Computed values

| Crystal | Symmetry | Theory | Hole mass (in the ab plane) [m_e] |
|---|---|---|---|
| Li3Y3PaS8 | R-3m | r2SCAN meta-GGA | 26 |